compound & space group & case & functional & remark & result \\
\hline
Y₃RuGa₃ & Cmcm, no. 63 & - & r2SCAN meta-GGA & - & enthalpy of formation -0.67 eV atom⁻¹ \\
antiperovskite Ca₃TlN & - & neutral Vac_N & r2SCAN meta-GGA & - & net magnetic moment of the vacancy supercell relative to the pristine supercell 0.00 Bohr magnetons \\
rhombohedral PZO & R3m, no. 160 & - & r2SCAN meta-GGA & - & shear modulus of elasticity 57 GPa; elastic modulus 150 GPa \\
SmAu2Zn9 & I41/amd & - & r2SCAN meta-GGA & - & density 9.71 g cm⁻³; decomposition energy ΔEd (compound minus competing phases) -15 meV/atom; DOS(EF) 0.24 per eV per atom \\
Co₂Sn₁₃ & P-1, no. 2 & - & r2SCAN+rVV10 & - & enthalpy of formation 0.09 eV atom⁻¹ \\
KLaTe₂ & R-3m, no. 166 & - & HSE06+D3 & - & calculated band gap 2.08 eV \\
double perovskite Sr₂LuBiO₆ & - & - & r2SCAN meta-GGA & - & net spin moment 0.00 μB per atom \\
hexavanadium tridecaoxide & C2/m, no. 12 & - & HSE06 hybrid DFT & the magnetic order is undecided & net spin moment 0.21 μB per atom \\